Calculated properties

r2SCAN meta-GGA predicts that a Ga atom (bonded to 4 O; 3.65 Å from the defect) at an O vacancy (charge +2; the missing O was bonded to 3 In and 1 Ga; nearest metals In at 2.4 Å, In at 2.4 Å, In at 2.5 Å, Ga at 2.6 Å and Ga at 2.6 Å) in amorphous 2:3:1 indium-gallium-zinc oxide (remark: not checked against measurements; a learned potential made the glass; includes a lasting rearrangement of the glass; without the cell's charged background, about 0.2 eV higher per unit of positive charge; with the core hole its sign may differ) has an initial-state contribution to the Ga 1s binding energy shift from the average over Ga atoms in the defect-free film of 0.20 eV and an initial-state Ga 1s core-level binding energy shift relative to the same atom in the defect-free structure of -0.19 eV. transition-state theory on r2SCAN+rVV10 predicts that the reaction Zn-O + NH3 → Zn-NH2 + H-O of one molecule with one Zn-O bond in amorphous phase of ZnSnO3 (at one 1.96 Å bond picked for a low product, with the attacked Zn bonded to 4 O, and the leaving O to 3 Zn and 1 Sn at angles of 98°, 109° and 148° to the bond) (remark: not checked against measurements; a learned potential made the glass; other bonds change too; may be several orders of magnitude too high; the search is unsure in glasses with a metal; the attacked bond doesn't fully break; includes a lasting rearrangement of the glass; no tunnelling or back reaction) has a log10 per-bond rate (s⁻¹, equilibrated with 1 bar of gas, 25 °C) of -23.3. r2SCAN meta-GGA predicts that an O atom (bonded to 2 Ga and 1 Zn; 2.25 Å from the defect) at interstitial H (charge +1; as a hydroxyl; nearest metals Ga at 2.4 Å, Zn at 2.6 Å, In at 3.0 Å, Ga at 3.1 Å and Zn at 3.3 Å) in amorphous 1:3:2 indium-gallium-zinc oxide (remark: such values missed their lab check; a learned potential made the glass) has a ¹⁷O NMR quadrupolar coupling parameter C_Q of 5.66 MHz and an asymmetry parameter η of the electric field gradient tensor of 0.39. PBE0-D3(BJ) on r2SCAN+rVV10 geometries predicts that one Kr atom in amorphous Zr2Al2O7 (at one cell's lowest site, centred 1.76 Å from the nearest atom of the undisturbed glass, closest contact Kr to O 2.67 Å) (remark: not checked against measurements; a learned potential made the glass; bonds of the glass change) has a solution energy E_sol (gas-phase reference, negative = bound) of 3.72 eV. G0W0@ωB97X-D3(BJ)//ωB97X-D3(BJ) predicts that gaseous SnCl4 (name: tin tetrachloride) (remark: not checked against measurements) has a binding energy of occupied level 2 counted down from the HOMO, degenerate levels counted once of 12.7 eV, a binding energy of occupied level 3 counted down from the HOMO, degenerate levels counted once of 12.9 eV, a binding energy of occupied level 4 counted down from the HOMO, degenerate levels counted once of 14.5 eV, a binding energy of occupied level 5 counted down from the HOMO, degenerate levels counted once of 17.6 eV, a binding energy of occupied level 6 counted down from the HOMO, degenerate levels counted once of 25.5 eV and a binding energy of occupied level 7 counted down from the HOMO, degenerate levels counted once of 26.5 eV. rev-vdW-DF2 gives the band of the bend of OH bonded to Si (mixed with the Si-O stretch of OH bonded to Si; motion of the slab's own bonds; the higher in wavenumber of 2 such; one mode per cell) at the reacting site before the step O-HfCl3* + O → O-HfOCl2* + Cl (earlier: HfCl4 binds at O-H and loses Cl as HCl) on α-cristobalite SiO2(101) surface with 4.9 single silanol groups per nm² (slab model with a cell area of 1.6 nm²) (remark: such values missed their lab check in r2SCAN+rVV10) a ν̃_harm of 957 cm⁻¹. r2SCAN+rVV10 predicts that the reaction GaBr* + Cl* + HBr(g) → GaBr2* + HCl(g) at a top Ga atom (originally bonded to 3 N and 2 Cl) on GaN(0001):Cl (3 Cl per 4 top Ga) (in-plane supercell area: 1.05 nm2) (remark: not checked against measurements; the polar slab has an unscreened field) has a reaction energy of ligand uptake of -0.05 eV. r2SCAN meta-GGA gives a Zn atom (bonded to 4 O; 3.54 Å from the defect) at interstitial H (charge -1; as H on metal; nearest metals Zn at 1.6 Å, Zn at 1.8 Å, Zn at 3.1 Å, Zn at 3.2 Å and Ga at 3.3 Å) in a-GaZnO (Ga:Zn = 1:5) (remark: such values missed their lab check; a learned potential made the glass; usually not the lowest form at this charge; the sign means little, as η is near 1) a ⁶⁷Zn quadrupole coupling constant (C_Q) of 17.5 MHz and an asymmetry parameter η of the electric field gradient tensor of 0.90. r2SCAN+rVV10 on rev-vdW-DF2 geometries gives an ordered monolayer of the aminosilane C14H16F17NSi (O-H* + R-SiMe2(NMe2) → O-SiMe2R* + HNMe2, R = 1H,1H,2H,2H-perfluorodecyl) on hydroxylated α-Al2O3(1-102), with 4.1 terminal OH and 4.1 bridging OH per nm² (remark: not checked against measurements; a small difference, which magnifies errors) a reaction energy ΔE_r per molecule inserted into the monolayer (from 2.05 to 2.74 molecules/nm², negative if downhill) of -1.4 eV. PBEsol on HSE06 geometries predicts that P substituting for Si next to the Si vacancy in zircon-type HfSiO4 (charge 0, spin 1/2, about C1 symmetry, nucleus: O with 2 Hf at 1.94 to 1.97 Å, 2.5 Å from the atom with the most spin) (remark: the sign means little, as η is near 1) has a ¹⁷O quadrupole coupling constant of -0.48 MHz. r2SCAN meta-GGA predicts that a Ga atom (with a share of the trapped electrons; neighbours O at 1.83 and 1.95 Å; H at 2.14 Å; nearest metal In at 2.68 Å; 2.06 Å from the defect) at an O vacancy holding one H (charge -1; as H on metal; the missing O was bonded to 3 Ga; nearest metals Ga at 1.5 Å, Ga at 2.1 Å, Ga at 2.4 Å, Ga at 3.7 Å and Ga at 3.8 Å) in amorphous 1:4:1 indium-gallium-zinc oxide (remark: such values missed their lab check; a learned potential made the glass; metals trap two of the electrons, and in HSE06 such forms are almost never as stable as charge +1; the sign means little, as η is near 1) has a gallium-71 quadrupolar coupling C_Q of -42.8 MHz and an asymmetry parameter η of the electric field gradient tensor of 0.92. r2SCAN on r2SCAN+rVV10 geometries predicts that a Mn atom (in C5H5Mn; bonded to 5 C, and to Si of the surface) of the adsorbed product of the step Si-H* + MnCp2 → Si-Mn(C5H5)* + CpH on Si(100)-(2×1) with the dangling bond of every dimer atom saturated by one H (surface concentration Γ = 0.85 nm⁻²) (remark: the product may have lower forms; less sure, as electrons probably drifted into a level that the hole pulls down) has a Bader charge of Mn with the core hole (hole charge included) of 0.90 e, a local spin moment of Mn in the presence of the core hole of 3.40 μ_B and a gain in QTAIM electron population of the adsorbate due to the core hole (exaggerates the charge transfer) of 0.68. HSE06 hybrid DFT gives an O vacancy close to the o-Hf0.5Zr0.5O2(100)/a-SiO2 heterointerface (3.0 Å into the orthorhombic Hf0.5Zr0.5O2 from interface 1, total charge +2, reaction: H in the O vacancy + H on a nearby anion → the vacancy + H2) (remark: one path at one site in one model; not checked against measurements) a backward barrier of 0.35 eV. DFT (PBEsol) gives ferroelectric orthorhombic Hf0.5Zr0.5O2 (space group Pca21) with 3.12% of the anion sites occupied by N and 3.12% by F (mechanically free, single SQS configuration Hf16Zr16O60N2F2, uniform polarization flip, spacer layers turn polar and polar layers turn into spacers) (remark: not checked against measurements) a polarization reversal barrier of 75.6 meV per formula unit, a reaction energy of polarization switching, E_final − E_initial, without dopant rearrangement of 49.9 meV per formula unit and a P_s = ΔP/2 along the c axis of 50.3 μC/cm2. RPBE//rev-vdW-DF2 predicts that the reaction Mo((CH3)3CN)2(N(CH3)2)2* → Mo((CH3)3CN)2(CH3NCH2)(N(CH3)2)* + H* on Si-terminated tetragonal MoSi2(112) precovered with 3.6 I per nm² (periodic surface cell of 1.65 square nanometres) (remark: any barrier to entering the layer is left out) has a transition-state energy relative to the gas-phase reactant of 2.88 eV. DD-r2SCAN gives Zn substituting for Zr in baddeleyite (ZrO2) (total magnetic moment 1 μB for q = -1 and 0 μB for q = -2) (remark: one charge is never the lowest (negative U); the carrier changes its orbital on the way; the host also self-traps holes; from an extrapolated curve; such barriers missed their lab check, and real ones can be far lower) a classical hole-capture energy barrier from the crossing of the configuration-coordinate curves, initial charge -2 of 0.02 eV. r2SCAN meta-GGA predicts that S substituting for C next to S substituting for C in 4H-SiC (4H stacking, Q = 0 e, at C positions with 4-fold (1.89 Å) and 4-fold (1.88–1.90 Å) Si coordination) has a Bader charge on a single C atom at 3.5 Å from the defect centre of -2.74 e, a Bader charge on a single Si atom at 3.6 Å from the defect centre of 2.73 e, a Bader charge on a single C atom at 3.9 Å from the defect centre of -2.79 e, a Bader charge on a single C atom at 4.2 Å from the defect centre of -2.74 e and a Bader charge on a single C atom at 4.7 Å from the defect centre of -2.74 e. RPBE//rev-vdW-DF2 predicts that cyclo[C(CH3)(SiI)CHCHCHCH] adsorbed on Si-terminated HfSi(210) (axes b < c < a) (remark: the same calculation in rev-vdW-DF2 missed its lab check; some starts fell apart, so it may be short-lived) has a formation energy ΔE_f with respect to gaseous CH4, SiH4, HI and H2 of 6.14 eV. RPBE//rev-vdW-DF2 gives MoI4 adsorbed on Si-terminated Mo3Si(110) precovered with 8.9 Si per nm² (1.35 nm² cell) (remark: the same calculation in rev-vdW-DF2 missed its lab check on clean surfaces; it may split as it lands) an adsorption energy relative to that on the clean surface (positive = destabilized) of 1.24 eV. rev-vdW-DF2 predicts that solid Os(C8H10O)(acac)2 (C8H10O has SMILES C1=CC2CC=CC(C1)O2) (molecular crystal, space group P-1, Z = 2 in the primitive cell, hypothetical structure based on the Ru analogue) has an average Os–O bond length of 2.092 Å, an average Os–C bond length of 2.166 Å, a nearest C–H distance between neighboring molecules of 2.69 Å, a closest intermolecular H···H contact of 2.17 Å and a nearest O–H distance between neighboring molecules of 2.50 Å. B3LYP-D4/C-PCM predicts that the first intermediate in the aqueous cleavage of the Si-O bond of SiF-O at a bridgehead of the cage Si(OSiH2O)3SiH (a cluster model of SiO2) by HF with H3O⁺ (3 further explicit waters, etchant at 1 mol/L, its parts already together, associative path; at this point: adduct) has a r(Si–O_leaving) of 1.806 Å. HSE06 ΔSCF on r2SCAN+rVV10 geometries gives a Ta atom (bonded to 5 F, and to 2 O of the surface) of intact adsorbed TaF5 on amorphous HfO2 bearing 6.7 OH groups per square nanometer (surface concentration Γ = 0.84 nm⁻²) (remark: its lab check passed, but had no case like this; one small patch, and a learned potential made the glass; its calibration, in a metal, may not carry over; less sure, as electrons probably drifted into a level that the hole pulls down; less sure for a transition metal in a compound) a Ta 4f7/2 core-level binding energy (CLBE, from the surface's pre-adsorption vacuum level, aligned to one measured peak) of 32.86 eV. PBEsol on rescaled r2SCAN geometries predicts that a free-standing 1.06 nm thick (100) film of TiN (space group Fm-3m) (5 atomic layers, with 5.6 O atoms/nm² adsorbed in an ordered layer on the top face) (remark: partly reconstructed from the ideal cut) has a density of states at the Fermi energy per conductor atom of 0.373 states/(eV atom). ωB97M-V/C-PCM//B3LYP-D4 gives aqueous-phase HCl attack cleaving the Zr–N linkage of the Zr(OH)3-NH2 cluster representing an oxidized zirconium nitride surface (3 more waters included explicitly, 1 mol dm⁻³ etchant with its components already associated, metal first takes up the new ligand) (remark: this method missed its lab check; the change with temperature is unreliable; the metal has fewer neighbors than in many solids, so may react far more easily than its film; the metal may hold too few waters; ωB97M-V's barriers on metals are below measured ones) a log₁₀(k_TST/s⁻¹) per bond (80 °C, [preassociated etchant] = 1 M) of 5.7.